Calculated properties

Formula  Symmetry  Case  Method  QTAIM charge of the Bi atom with the defect in the +2 charge state [e]  QTAIM charge of the Bi atom with the defect in the +1 charge state [e]  QTAIM charge of the Bi atom with the defect in the 0 charge state [e]
ordered Ga₀.₈₇₅Al₀.₁₂₅As  F4̄3m, cubic  Bi dopant on an Al site, chemically ordered alloy  r²SCAN  0.60  0.64  0.69